We ran r²SCAN-L on RhMn3Ti4 in P4/mmm, No. 123 (under uniaxial strain of -4.5% in the [110] direction, other dimensions fixed) (remark: doubtful: the average over energy may be far from the value at the Fermi level itself, and can even change the other way) and found that its D(E) averaged from about 0.2 eV below to about 0.2 eV above EF is 0.805 states/eV per atom.

We ran hybrid DFT (HSE06) on Ga2ZnTa in P4/mmm, No. 123 and found that its D(E) averaged from about 0.2 eV below to about 0.2 eV above EF is 0.460 states/eV per atom.

When BiIn in P-6m2, No. 187 (under uniaxial strain of +2% in the [0001] direction, other dimensions fixed) is calculated with rev-vdW-DF2 (remark: doubtful: the k-mesh, or the interpolation on it, may be too coarse), the D(E) averaged from about 0.2 eV below to about 0.2 eV above EF is 0.545 states/eV per atom.

We ran AM05 on Al3Ir2Fe in P4/mmm, No. 123 (remark: doubtful: the average over energy may be far from the value at the Fermi level itself, and can even change the other way) and found that its D(E) averaged from about 0.2 eV below to about 0.2 eV above EF is 0.524 states/eV per atom.

We ran vdW-DF-C09 on AuIr2Lu2YMg3 in Amm2, No. 38 and found that its D(E) averaged from about 0.2 eV below to about 0.2 eV above EF is 0.584 states/eV per atom.

When InTi4N2S in P-6m2, No. 187 is calculated with WC, the D(E) averaged from about 0.2 eV below to about 0.2 eV above EF is 0.538 states/eV per atom.

When CuLaO3 in R-3c, No. 167 is calculated with BEEF-vdW, the D(E) averaged from about 0.2 eV below to about 0.2 eV above EF is 0.302 states/eV per atom.

When Zn2Cr4CS in P-3m1, No. 164 is calculated with PBEsol+SOC (remark: not the ground state), the D(E) averaged from about 0.2 eV below to about 0.2 eV above EF is 0.875 states/eV per atom, the highest spin magnetic moment among all atomic sites is 0.680 μB and the maximum on-site orbital magnetic moment (absolute value) is 0.008 μB.